First-principles data

HSE06 gives the (100) surface of calcium nickel oxide CaNi2O5 in Pmmn (8.9 Å slab) a computed band gap of 2.06 eV. LDA gives the (11-20) surface of NiAs-type CoSb in P63/mmc (5.7 Å film) a density of states within about 0.4 eV of the Fermi level of 1.259 states/eV per atom, a spin polarisation near the Fermi level of -33.07 % and a largest spin moment on one atom of 0.713 μB. PET-OMat-S (machine-learned potential) predicts that the Pt-Mg-Ga compound Pt2MgGa2 in Cm has an energy of mixing from Pt2Mg3 and Pt2Ga3 in the P-3m1 structure of -57.56 meV/atom. r2SCAN+rVV10 gives a neutral vacant Bi site (Va(Bi)) (site 2 of 4) in Bi4Sb2SeTe8 in P3m1 (45 atoms per supercell) (remark: doubtful: the moment doesn't fit the electron count, so bands are partly filled on this k-mesh) a computed widest gap near the Fermi level of 0.247 eV and a computed gap between filled and empty levels of 0.000 eV.